According to DFT-r2SCAN, V₃Ag₂ (space group Fmmm) has an electronic DOS in a window of about ±0.4 eV centered on the Fermi energy of 0.774 states/eV per atom.